Calculated properties

| formula | space group | method | result |
|---|---|---|---|
| In2GaBP3Sb | Amm2, #38 | r²SCAN+SOC | cell volume per atom 22 Å³ per atom |
| CaLa2PtN | P4/mmm | r2SCAN meta-GGA | crystallographic density D_x 7.436 g cm⁻³; average nearest-neighbour interatomic distance 2.620 angstrom; unit cell dimension a 5.035 angstrom; lattice parameter c 4.643 angstrom; mean bond length between the Pt site and its 12 nearest neighbours 3.469 angstrom |